Simulation summary

| Formula | Symmetry | System | Method | Calculated band gap with SOC (negative for band overlap) [eV] |
|---|---|---|---|---|
| KLi3TiSe4 | R3m, no. 160 | temperature: 600, doping: 21 | r2SCAN's bands with HSE06's correction to the gap (with spin-orbit coupling) | 3.28 |